DFT results

1. the fourth transition state in the aqueous cleavage of the Si-O bond of SiF3-OSi(OH)3 (a cluster model of SiO2) by H2O2 (keeping its O-O bond), 3 further explicit waters, etchant at 1 mol/L, associative path; at this point: Si-O breaks and H transfer: B3LYP-D4/C-PCM length of the Si–O bond to the leaving group 2.415 angstrom, magnitude of the imaginary frequency ν‡ 447 cm-1
2. the third transition state in the aqueous cleavage of the Si-O bond of Si(OH)3-OSi(NH2)3 (a cluster model of silicon oxynitride) by water, 3 further explicit waters, in pure water, associative path; at this point: Si-O breaks: B3LYP-D4/C-PCM length of the Si–O bond to the leaving group 2.218 angstrom, magnitude of the imaginary frequency ν‡ 165 cm-1
3. initial intermediate in aqueous-phase Si–O bond breaking by HF in the SiF<sub>3</sub>–OSi(OH)<sub>3</sub> cluster model of SiO<sub>2</sub>, 4 further explicit waters, etchant at 1 mol/L, associative path; at this point: adduct: B3LYP-D4/C-PCM length of the Si–O bond to the leaving group 1.646 angstrom
4. fourth transition state in the aqueous cleavage of the Si-O bond of SiF3-OTi(OH)3 (a cluster model of a silicate of Ti) by HF2⁻, 3 further explicit waters, etchant at 1 mol/L, associative path; at this point: Si-O breaks: B3LYP-D4/C-PCM length of the Si–O bond to the leaving group 3.163 angstrom, magnitude of the imaginary frequency ν‡ 57 cm-1
5. third transition state in the aqueous cleavage of the Si-O bond of Si-OH at a corner of the cube Si8O12, whose other corners bear H (a cluster model of SiO2) by HF2⁻, 3 further explicit waters, etchant at 1 mol/L, associative path; at this point: Si-O breaks: B3LYP-D4/C-PCM length of the Si–O bond to the leaving group 2.312 angstrom, magnitude of the imaginary frequency ν‡ 154 cm-1
6. second intermediate species formed as H<sub>3</sub>PO<sub>4</sub> splits the silicon–oxygen bond of Si(OSiH<sub>3</sub>)(OH)<sub>2</sub>-OSiH<sub>3</sub> (a cluster mimicking SiO<sub>2</sub>) in aqueous solution, 4 further explicit waters, etchant at 1 mol/L, associative path; at this point: adduct: B3LYP-D4/C-PCM length of the Si–O bond to the leaving group 1.966 angstrom
7. the intermediate in the aqueous cleavage of the Si-O bond of Si(OH)3-OH by OH⁻, 6 further explicit waters, etchant at 1 mol/L, associative path; at this point: adduct: B3LYP-D4/C-PCM length of the Si–O bond to the leaving group 1.780 angstrom
8. second intermediate in the aqueous cleavage of the Si-O bond of Si(CH3)F2-OSiH3 (a cluster model of a low-k organosilicate) by acid hydrolysis with H3O⁺, 3 further explicit waters, etchant at 1 mol/L, associative path; at this point: adduct: B3LYP-D4/C-PCM length of the Si–O bond to the leaving group 1.991 angstrom
9. second transition state in the aqueous cleavage of the Si-O bond of Si(OH)3-OB(OH)2 (a cluster model of borosilicate glass) by OH⁻ with N(CH3)4⁺, 3 further explicit waters, etchant at 1 mol/L, its parts already together, associative path; at this point: Si-O breaks: B3LYP-D4/C-PCM length of the Si–O bond to the leaving group 2.256 angstrom, magnitude of the imaginary frequency ν‡ 168 cm-1
10. the first transition state in the aqueous cleavage of the Si-O bond of Si(CH2CH2CF3)(CH3)2-OSiH3 (a cluster model of a silylated oxide or low-k film) by acid hydrolysis with H3O⁺, 3 further explicit waters, etchant at 1 mol/L, associative path; at this point: Si-O forms and H transfer: B3LYP-D4/C-PCM length of the Si–O bond to the leaving group 1.892 angstrom, magnitude of the imaginary frequency ν‡ 108 cm-1, interatomic distance r(Si-O) for the developing bond 2.271 angstrom, angle between the forming bond and the leaving-group bond 178 deg
11. first transition state in the aqueous cleavage of the Si-O bond of Si(OH)2F-OH by OH⁻, 3 further explicit waters, etchant at 1 mol/L, associative path; at this point: Si-O forms: B3LYP-D4/C-PCM length of the Si–O bond to the leaving group 1.620 angstrom, magnitude of the imaginary frequency ν‡ 148 cm-1, interatomic distance r(Si-O) for the developing bond 2.596 angstrom, angle between the forming bond and the leaving-group bond 87 deg
12. second transition state in the aqueous cleavage of the Si-O bond of Si(OSiH3)(CH3)2-OSiH3 (a cluster model of a low-k organosilicate) by HF2⁻ with NH4⁺, 3 further explicit waters, etchant at 1 mol/L, its parts already together, associative path; at this point: Si-O breaks and 2 H transfers: B3LYP-D4/C-PCM length of the Si–O bond to the leaving group 1.911 angstrom, magnitude of the imaginary frequency ν‡ 649 cm-1
13. TS1 (Si(OH)<sub>3</sub>-OSiH<sub>3</sub> + H<sub>3</sub>PO<sub>4</sub>, Si–O cleavage, SiO<sub>2</sub> cluster model, aq.), 6 further explicit waters, etchant at 1 mol/L, associative path; at this point: Si-O forms: B3LYP-D4/C-PCM length of the Si–O bond to the leaving group 1.673 angstrom, magnitude of the imaginary frequency ν‡ 124 cm-1, interatomic distance r(Si-O) for the developing bond 2.217 angstrom, angle between the forming bond and the leaving-group bond 175 deg
14. earliest intermediate in the hydrolysis under H<sub>3</sub>O⁺ acid of the Si-O bond joining Si(OSiH<sub>3</sub>)F<sub>2</sub> to OSiH<sub>3</sub> (a SiO<sub>2</sub> cluster model) in water, 6 further explicit waters, etchant at 1 mol/L, associative path; at this point: adduct: B3LYP-D4/C-PCM length of the Si–O bond to the leaving group 1.638 angstrom
15. first transition state in the aqueous cleavage of the Si-O bond of Si(OSiH3)(OH)F-OSiH3 (a cluster model of SiO2) by HO2⁻ (keeping its O-O bond), 3 further explicit waters, etchant at 1 mol/L, associative path; at this point: Si-O forms: B3LYP-D4/C-PCM length of the Si–O bond to the leaving group 1.632 angstrom, magnitude of the imaginary frequency ν‡ 106 cm-1, interatomic distance r(Si-O) for the developing bond 2.434 angstrom, angle between the forming bond and the leaving-group bond 81 deg